Calculated properties

PBEsol predicts that Ti2Al3Pt3 (R-3m) (remark: doubtful: the average over energy may be far from the value at the Fermi level itself, and can even change the other way) has a density of states N(E) averaged over approximately E_F ± 0.4 eV of 0.627 states/eV per atom.
r²SCAN gives HfZrV₆Ge₄ (Amm2, orthorhombic) (remark: doubtful: the average over energy may be far from the value at the Fermi level itself, and can even change the other way) a density of states N(E) averaged over approximately E_F ± 0.4 eV of 0.481 states/eV per atom.
r²SCAN predicts that TaAl₂ (Pnma, orthorhombic) has a density of states N(E) averaged over approximately E_F ± 0.4 eV of 0.368 states/eV per atom and a relative energy vs. the P6422 polymorph of -241.8 meV/atom.
PBEsol gives Ni2Pd4Au3In3 (P3m1) a density of states N(E) averaged over approximately E_F ± 0.4 eV of 0.582 states/eV per atom.
r²SCAN predicts that In3Ga4N3As4 (R3m) has a density of states N(E) averaged over approximately E_F ± 0.4 eV of 0.090 states/eV per atom.
r2SCAN+SOC predicts that Y₄SiPTeSe (Imma, orthorhombic) (ordered, space group C2/m, 100% unlike pairs) has a density of states N(E) averaged over approximately E_F ± 0.4 eV of 0.242 states/eV per atom.
LDA+U predicts that Fe2Cr3O8 (R3m) has a density of states N(E) averaged over approximately E_F ± 0.4 eV of 0.225 states/eV per atom, a spin polarization ratio near the Fermi energy of 99.92 % and a maximum atom-resolved spin moment of 4.034 μB.
PBEsol gives Sr₃Cr₂O₈ (R3̄m, rhombohedral) a density of states N(E) averaged over approximately E_F ± 0.4 eV of 0.383 states/eV per atom and a spin polarization ratio near the Fermi energy of 97.80 %.